First-principles data

At the r²SCAN+rVV10 level, rutile TiO2 with 4 Sc for Ti and 4 Sb for Ti in 8 formula units (lowest arrangement found, stress-free, space group Cmmm) (remark: not checked against measurements) shows a mean bond length of Sb of 1.996 Å, a shortest bond of Sb of 1.946 Å, an effective coordination number of Sb of 5.9, a largest displacement of Sb from its ideal site of 0.00 Å, a mean bond length of Sc of 2.088 Å and a shortest bond of Sc of 2.067 Å.